DFT results

Compound; Space group; Functional; Result
AcInNa2F8; P2/m; r²SCAN; "In NQCC (absolute value) 227 MHz; highest pure quadrupole resonance frequency of indium 37.2 MHz; EFG tensor eigenvalue V_zz for Ac 14.6 ×10²¹ V/m²; quadrupole asymmetry parameter for actinium 0.46"
C7H7I2N; Pbcn; r2SCAN+rVV10; "I NQCC (absolute value) 1776 MHz; highest pure quadrupole resonance frequency of iodine 531 MHz"
GaInNaI3; P2_1/m; r2SCAN+rVV10; "In NQCC (absolute value) 81.2 MHz; highest pure quadrupole resonance frequency of indium 12.8 MHz; EFG tensor eigenvalue V_zz for Ga 2.84 ×10²¹ V/m²; quadrupole asymmetry parameter for gallium 0.47; Ga NQCC (absolute value) 11.8 MHz; highest pure quadrupole resonance frequency of gallium 6.09 MHz"
GaIn2Sr6; Fmmm; r²SCAN; "Ga NQCC (absolute value) 6.11 MHz; highest pure quadrupole resonance frequency of gallium 3.26 MHz"